First-principles data

[r²SCAN+rVV10] YPd2Mg3 (space group P6/mmm, No. 191) (remark: doubtful: it includes the strain energy of another functional's geometry): ΔE_f = -0.5 eV per atom
[PET-OMat-S (machine-learned potential)] TiAg (space group Imma): energy difference ΔE with respect to the R-3m ordered configuration = 26.13 meV per atom
[PET-MAD-S 1.6+D3(BJ) (machine-learned potential)] C2H9N4O4As (space group Cc, No. 9), external pressure of 1.5 GPa: lowest optical-branch frequency at the BZ center (negative for an imaginary mode) = 43.23 cm-1
[rSCAN] HgGaSbSe (space group R3m, No. 160): ΔE_f = -0.3 eV per atom
[DFT-PBEsol] CaP4 (space group P21/c, No. 14) (remark: without LO-TO splitting): highest Γ-point phonon frequency = 476 cm-1
[DFT (r2SCAN)] Ca4NiPd3Zn2 (space group C2): density of states within about 0.2 eV of the Fermi energy = 0.413 states/eV per atom, VRH shear modulus G = 28.20 GPa, polycrystalline Young's modulus (Hill) = 74.31 GPa, Poisson's ratio from the Hill-averaged bulk and shear moduli = 0.318, longitudinal acoustic velocity (polycrystalline average) = 4.428 km/s, shear sound speed (polycrystalline) = 2.290 km/s
[DD-RSH-CAM] ordered Mg0.5Cd0.5Se (space group P-4m2, No. 115): calculated band gap E_g = 3.0 eV
[SevenNet-0 (machine-learned potential)] Ti2Ru3IrCo2 (space group Pmm2, No. 25) (remark: doubtful: it relaxed to a cell whose proportions differ from the given one's by over 8%): ΔE_f = -0.3 eV per atom
[DFT (r2SCAN)] SrRh6Sn3P (space group P-6m2, No. 187): volume per atom = 17 A^3/atom
[hybrid DFT (HSE06)] MoCo3Si4 (space group R3): ΔE_f = -0.2 eV per atom
[SCAN+rVV10] MgCrIn4Se8 (space group R3m): net spin moment = 0.3 μB/atom
[HISS] YI3, atomically thin sheet, using the NpI3 cell parameters: calculated minimum direct band gap = 3.296 eV
[hybrid DFT (HSE06)] Ba3SSe2 (space group Immm, No. 71), strained +3% in shear between [001] and [100]: calculated minimum direct band gap = 3.098 eV, directionally averaged hole effective mass (harmonic mean) = 0.525 mₑ, strain-induced change in total energy = 3.624 meV per atom, σ_shear = 1.099 GPa
[DFT (r2SCAN)] CsBaP (space group F-43m, No. 216) (remark: doubtful): electron effective mass m* = 0.28 mₑ
[DFT (r2SCAN)] Y6Cu6InGe2 (space group C2/m), at 15 GPa: density of states within about 0.4 eV of the Fermi energy = 0.550 states/eV per atom
[MS-B86bl] NbNi2Rh3Al2 (space group P3m1, No. 156) (remark: doubtful: it includes the strain energy of another functional's geometry): ΔE_f = -0.5 eV per atom